compound, theory, remark, result
"LaAl0.75Y0.25O3/PbSnO3 heterojunction, coherently strained to (001)-oriented NdScO3", a dielectric-dependent hybrid + spin-orbit coupling, this method failed a lab check: barrier for electrons, electron barrier from the first layer into the second -2.702 eV
orthorhombic Ca2Sn(001) on top of cubic ZnS(100), r2SCAN+rVV10, -, work of separation 1.68 J/m²; shortest distance across 2.58 Å; interface dipole -2.87 eV